Calculated properties

We ran HSE06 on orthorhombic strontium azide (Sr(N3)2) in #70 and found that its formation energy is -0.09 eV per atom. Measurements on it find a formation enthalpy of 1.7 kcal/mol, or 0.0105 eV/atom.

We ran HSE06 on cubic Pd3AgS4 in #223 and found that its calculated band gap is 0.00 eV.

We ran r2SCAN on cubic Ir7Mo (110) in #225 and found that its work function is 4.94 eV.

We ran HSE06 on monoclinic Mn6O12H in #9 and found that its calculated band gap is 1.35 eV.

We ran r2SCAN on the (110) surface of Hg3BeS4 in I-42m and found that its surface energy is 0.33 J/m².

When monoclinic Fe2PO4Cl in #15 is calculated with r2SCAN+U (remark: the magnetic order is undecided), the magnetic moment is 0.25 μB per atom.

When Tl3PrS3 in P21/m is calculated with HSE06 (remark: 4f moments left out), the magnetic moment is 0.00 μB per atom.

When the (111) face of orthorhombic silicon monosulfide (SiS) in #62 is calculated with r2SCAN+rVV10, the surface energy is 0.26 J/m².

When tetragonal SnCd2Se4 (101) in #82 is calculated with r2SCAN+rVV10, the surface energy is 0.60 J/m².

We ran r2SCAN on monoclinic HgCuSe2 in #14 and found that its bulk modulus is 43 GPa.

When rhombohedral ordered Cd0.8Zn0.2Te in #160 is calculated with r2SCAN+rVV10, the density is 5.75 g/cm³, the energy above competing phases is 14 meV/atom and the cohesive energy is 2.46 eV/atom.

When chalcopyrite silver gallium selenide in #122 is calculated with r2SCAN, the lattice thermal conductivity in its best direction at 300 K by the Boltzmann equation in r2SCAN is 0.85 W/(m K) and the rise in the lattice thermal conductivity in r2SCAN at 300 K with one isotope of each element is 0.83 %.

When Sr3MgGeN4 in Pnna is calculated with HSE06, the calculated least direct gap is 2.61 eV, the density is 4.70 g/cm³ and the energy above competing phases is -20 meV/atom.

We ran r2SCAN on orthorhombic bismuth niobate (010) and found that its surface energy is 0.68 J/m².

When rhombohedral InSb2Te4 in #166 is calculated with r2SCAN with the coupling to phonons, the Sommerfeld coefficient γ in r2SCAN is 15.74 mJ/(mol K²).

We ran r2SCAN on monoclinic InZnAgTe3 in #8 and found that its lattice thermal conductivity along a at 300 K by the Boltzmann equation in r2SCAN is 2.46 W/(m K), its lattice thermal conductivity along b at 300 K by the Boltzmann equation in r2SCAN is 2.84 W/(m K), its lattice thermal conductivity along c at 300 K by the Boltzmann equation in r2SCAN is 2.28 W/(m K), its free path beyond which half of the heat is carried at 300 K by the Boltzmann equation in r2SCAN is 107.7 nm, its mean lattice thermal conductivity with one isotope of each element at 300 K by the Boltzmann equation in r2SCAN is 2.56 W/(m K) and its share of the heat-carrying phonons' scattering that is by four-phonon collisions at 300 K by the Boltzmann equation in r2SCAN is 25.5 %.

We ran r2SCAN+rVV10 on the (114) surface of Li2MgGeTe4 in I-4 (remark: may be polar) and found that its surface energy is 0.51 J/m².

When hexagonal Nb3NiSe6 in #182 is calculated with r2SCAN, the volume is 19.9 Å³ per atom.

We ran DD-r2SCANH with spin-orbit coupling on Zn5Te4Se in I-4 and found that its calculated band gap is 2.22 eV.

We ran r2SCAN's bands fitted to HSE06's (with spin-orbit coupling) on hexagonal CaRbAs in #194 (temperature: 900, bands: hse06, carriers: holes, doping: 19) and found that its band gap of the bands used, in HSE06 with spin-orbit coupling is 1.37 eV.

When monoclinic Bi3SbTe6 in #11 is calculated with r2SCAN, the electronic permittivity is 20.84.

We ran HSE06 on rhombohedral AlGeP in #160 (temperature: 300) and found that its lattice thermal conductivity along c at 300 K by the Boltzmann equation in HSE06 is 28.21 W/(m K).

We ran HSE06 on monoclinic ordered Cd0.5Zn0.5Te0.75Se0.25 in #5 and found that its calculated least direct gap is 1.68 eV, its density is 5.58 g/cm³ and its energy above competing phases is 26 meV/atom.

When orthorhombic In2NiY in #63 is calculated with r2SCAN, the formation energy is -0.54 eV per atom.